DFT results

[DFT (r2SCAN)] tetragonal ZnMoNb2 [P4/mmm, tetragonal]: cell parameter a = 3.281 Å, cell parameter along the c axis = 6.093 Å